First-principles data

According to r2SCAN meta-GGA, Ba2 Hf1 Se4 (P4₂/ncm, tetragonal) has a cell volume per atom of 31.3 Å3/atom.
At the r2SCAN meta-GGA level, Ag2 Cd1 S3 Se1 Si1 (Cm, monoclinic) shows a cell volume per atom of 23.0 Å3/atom.
According to r2SCAN meta-GGA, Al1 Ru2 Si1 (Fm3̄m, cubic) has a D_calc of 8.45 g/cm3, an E_compound − E_competing phases of 9 meV atom⁻¹, an atomization energy per atom of 5.97 eV atom⁻¹ and an electronic DOS g(E_F) of 0.40 per eV per atom.
According to r2SCAN meta-GGA, Au1 Ba2 Cu4 La1 (R3̄m, rhombohedral) has a shear modulus of 15 GPa and a Young's modulus of 39 GPa.
According to HSEsol, Cd8 Mg7 Sn1 Te32 Zn16 (P4̄2m, tetragonal) has a calculated electronic band gap of 1.05 eV.
At the r2SCAN meta-GGA level, Na8 O6 Si1 (P6₃cm, hexagonal) shows a B_0 of 54 GPa.
According to r2SCAN+U, Ba₂FeTaO₆ (barium iron tantalate) (P4/mmm, tetragonal) has a D_calc of 7.49 g/cm3 and an E_compound − E_competing phases of 23 meV atom⁻¹.
At the r2SCAN meta-GGA level, the (112) surface of Ir2 Sc1 Sn1 Ta1 Te1 (P4̄m2, tetragonal) (remark: on (112), C next to Ir and Sc, H to Ir) shows a kinetic barrier to dissociative adsorption of CH₄ gas with the r2SCAN meta-GGA of 0.19 eV, a dissociation barrier of adsorbed CH₄ (r2SCAN) of 0.48 eV, a r²SCAN transition state energy for dissociative chemisorption of CH₄ of 0.19 eV and an E_ads(dissociated CH₄, adjacent fragments, r2SCAN) of -0.64 eV.
According to r2SCAN meta-GGA, Ge1 Nb1 Th1 (P4/nmm, tetragonal) has a D_calc of 9.65 g/cm3, an E_compound − E_competing phases of 4 meV atom⁻¹, an atomization energy per atom of 6.01 eV atom⁻¹ and an electronic DOS g(E_F) of 0.59 per eV per atom.
At the r2SCAN+D4 level, ThS₂ (thorium disulphide) (P3̄m1, trigonal) (element: S) shows an E_f(V_S) at the surface of 5.16 eV.
At the r2SCAN meta-GGA level, the (112) surface of O1 Pd1 Te1 Th1 (P4/nmm, tetragonal) shows a surface energy of 0.60 J/m^2.
At the r2SCAN+rVV10 level, K1 Sb1 Te2 Zr2 (P3̄m1, trigonal) shows a shear modulus of 27 GPa and a Young's modulus of 69 GPa.
At the r2SCAN meta-GGA level, La1 Nb3 O9 (Pnma, orthorhombic) shows a formation energy per atom of -3.14 eV atom⁻¹.
According to DD-r2SCANH with spin-orbit coupling, Ca1 Te4 Y2 (R3̄m, rhombohedral) has a calculated electronic band gap of 1.80 eV.
At the r2SCAN meta-GGA level, the (100) surface of Co1 Cu3 Mg5 O9 (P1̄, triclinic) shows an E_vac − E_F of 5.71 eV.
At the r2SCANh level, Nb1 O36 Ta12 Y3 (P1, triclinic) (remark: the magnetic order is undecided) shows a magnetic moment of 0.04 μB per atom.
According to r2SCAN meta-GGA, As5 C6 Hf10 (P6̄m2, hexagonal) has a shear modulus of 112 GPa and a Young's modulus of 278 GPa.
According to r2SCAN meta-GGA, Hf4 In1 Pt4 Sb3 (P4̄3m, cubic) has a B_0 of 142 GPa.
According to HSE06 hybrid DFT, Zn2PtO4 (P21/m) has a calculated electronic band gap of 3.31 eV.
At the r2SCAN meta-GGA level, the (110) surface of Al1 F19 H20 Mg3 O21 Zn16 (P1, triclinic) (remark: perhaps lowered by a distortion) shows a surface energy of 0.68 J/m^2.
According to r2SCAN meta-GGA, the (110) surface of L12 ZrRh₃ (Pm3̄m, cubic) has a surface energy of 2.45 J/m^2.
According to r2SCAN+rVV10, Se5 Sr1 Zn4 (P2₁3, cubic) has an area-averaged γ of the equilibrium crystal shape (ECS) of 0.56 J/m^2, an ECS flatness of 1, an elongation ratio of the Wulff shape of 1, a sphericity of the Wulff shape of 0.97 and a formation energy ΔE_f for a 5 nm crystallite of -0.961 eV atom⁻¹.
At the r2SCAN meta-GGA level, the (0001) surface of C2 Hg2 Ti3 (R3̄m, rhombohedral) (slab: large) shows a r²SCAN ΔE_ads(F) of -0.30 eV.
According to r2SCAN meta-GGA, In5 N4 Ni13 Pd4 Zn2 (P4/mmm, tetragonal) has a shear modulus of 65 GPa and a Young's modulus of 174 GPa.
At the r2SCAN+U+rVV10 level, Cu13O7 (P2/c) (remark: the magnetic order is undecided) shows a magnetic moment of 0.05 μB per atom.
According to r2SCAN+rVV10, Gd1 Hg24 Mg7 P1 Te31 (R3m, rhombohedral) has a D_calc of 6.90 g/cm3, an E_compound − E_competing phases of 36 meV atom⁻¹ and an atomization energy per atom of 2.18 eV atom⁻¹.
According to r2SCAN+rVV10, Sr2Mn2OF6 (Fd-3m) has an energy separation to the next conduction band at the CBM of 0.97 eV, a minimum splitting between the top two valence bands near the VBM of 0.00 eV, a m_h* along the lightest direction of 4.30 m₀, a hole effective mass in the heaviest direction of 4.30 m₀, an energy separation between the VBM and the opposite-spin valence band edge of 0.00 eV and a VB1–VB2 splitting at the VBM of 0.00 eV.
According to r2SCAN meta-GGA, As2 Cs1 La1 Pd5 Rb1 (Cmcm, orthorhombic) has a magnetic moment of 0.00 μB per atom.
At the r2SCANh level, Ag15CuGa8B8O32 (I-4) shows a calculated band gap including spin-orbit coupling of 0.58 eV, a D_calc of 6.65 g/cm3 and an E_compound − E_competing phases of 90 meV atom⁻¹.
According to r2SCAN+rVV10, the (011̄2) surface of S1 Sr3 Te2 (P3̄m1, trigonal) has an ionization energy of 4.50 eV.
At the r2SCAN meta-GGA level, Ca3 Fe1 Li1 O6 (R3̄c, rhombohedral) shows a shear modulus of 72 GPa and a Young's modulus of 181 GPa.
According to OFR2, MnAuHg (I4mm) has a formation energy per atom of 0.04 eV atom⁻¹.